{"formula": "YSc2Al6", "sg": "P6/mmm", "xc": "PBEsol", "remark": "without LO-TO splitting", "highest zone-center phonon [cm⁻¹]": 420}
{"formula": "orthorhombic In3Hf5", "sg": "Cmmm", "xc": "r2SCAN", "density of states within about 0.4 eV of the Fermi level [states/eV per atom]": 0.749}
{"formula": "PdCu5", "sg": "Cmmm", "case": "(100) surface, 5.5 Å film", "xc": "r2SCAN", "work function [eV]": 4.70}
{"formula": "triclinic NbSeO5", "sg": "P1", "case": "tantalum incorporated on the niobium sublattice (6-fold site), substituted fraction x = 1/4", "xc": "r2SCANh", "theoretical widest gap near the Fermi level [eV]": 4.155, "theoretical gap between filled and empty levels [eV]": 4.155}
{"formula": "orthorhombic AlGa2PAs2(010) surface", "sg": "Imm2", "case": "film thickness 5.9 Å", "xc": "HSE06@PBE", "theoretical smallest direct gap [eV]": 1.329}
{"formula": "hexagonal Pt2Te(0001) surface", "sg": "P63/mmc", "case": "film thickness 17.4 Å", "xc": "r2SCAN+SOC", "work function [eV]": 4.91}
{"formula": "monoclinic InSeS", "sg": "Cm", "xc": "rVV10", "volume [Å³ per atom]": 25.3}
{"formula": "orthorhombic Al2NiLu(001) surface", "sg": "Cmcm", "case": "film thickness 16.9 Å", "xc": "BLYP", "remark": "doubtful: it includes the strain energy of another functional's geometry", "surface energy [J/m²]": 1.38}